1. amorphous Sb17Te83: r2SCAN+rVV10 (remark: a learned potential made the glass; this method failed its lab check; its conductivities tend to be low) κAF(100 K) 0.144 W/(m K), κAF(150 K) 0.149 W/(m K), κAF(200 K) 0.151 W/(m K), κAF(250 K) 0.152 W/(m K), κAF(400 K) 0.153 W/(m K), κAF(500 K) 0.154 W/(m K)
2. amorphous 78HfO2·22BaO: r2SCAN+rVV10 (remark: a learned potential made the glass; this method failed its lab check; its conductivities tend to be low) κAF(600 K) 0.771 W/(m K)
3. amorphous Hf36Si26Nb23Y15 oxide: r2SCAN+rVV10 (remark: a learned potential made the glass; this method failed its lab check; its conductivities tend to be low) κAF(600 K) 0.852 W/(m K)